| Formula | Space group | System | Functional | Remark | Result |
|---|---|---|---|---|---|
| monoclinic Pt₂S₂SeTe | #6 | - | PBE+D3(BJ) | - | enthalpy of formation -0.40 eV/atom |
| hexagonal HfZrN₂ | #187 | - | PBEsol | doubtful | average band velocity magnitude at E_F 4.772 10⁵ m/s |
| ScAlN2 | R-3m | (11-20) surface, 6.0 Å film | PBEsol | - | E_surf 2.65 J m⁻² |
| monoclinic GaAl₃N₄(010) surface | #8 | 6.3 Å thick layer | CHGNet 0.3.0 (machine-learned potential) | - | E_surf 1.51 J m⁻² |
| tetragonal Mg₃MnTe₄ | #115 | neutral interstitial Mn, relative to the pure elements, supercell of 32 atoms | LDA | - | ΔE_f 2.48 eV |
| YScInN3 | P3m1 | Ti substituting for Sc, 1 in 4 | PET-OMat-S (machine-learned potential) | - | substitution energy 1.17 eV |
| trigonal MgZnO₂(112̄0) surface | #156 | 9.8 Å thick layer | SevenNet-0+D3(BJ) (machine-learned potential) | - | E_surf 1.46 J m⁻² |
| LaY4N5 | R-3m | (11-20) surface, 3.5 Å film | PBE | - | EA 1.82 eV |
| L12-ordered Fe₃Pt(111) surface | - | 6.4 Å thick layer | PBEsol | - | E_surf 2.27 J m⁻² |
| WMoN2 | Cm | neutral Mo vacancy (site 2 of 2), 24-atom cell | PBE | - | average DOS within approximately ±0.4 eV of the Fermi level 0.436 states/eV per atom |
| monoclinic Y₂GeSiO₇ | #8 | - | r2SCAN | - | enthalpy of formation -3.17 eV/atom |
| orthorhombic YAlSi | #63 | - | PBEsol | - | average DOS within approximately ±0.4 eV of the Fermi level 0.308 states/eV per atom |
| WGeSi | C2/m | (100) surface, 8.0 Å film | PET-OMAD-S (machine-learned potential) | - | E_surf 2.01 J m⁻² |
| tetragonal Co₃NiSi₈ | #139 | - | PBE | - | cell parameter a 5.367 Å; c-axis lattice parameter 10.75 Å |
| tetragonal Pd₅AlI₂ | #139 | atomically thin sheet, 1 layer thick | PBE | doubtful | average DOS within approximately ±0.2 eV of the Fermi level 0.449 states/eV per atom |
| monoclinic GeSi₃ | #5 | neutral Si antisite on the Ge site, 24-atom simulation cell, Si-rich chemical potentials | PBEsol | - | ΔE_f 0.47 eV |